When a single Ni adatom on one layer of pseudomorphic Ni on Cu(111) is calculated with DFT-PBEsol (remark: the same calculation in r2SCAN+rVV10 missed its lab check on metal adatoms; the added element's arrangement is assumed), the adsorption energy from the free atom (negative if bound) is -4.287 eV.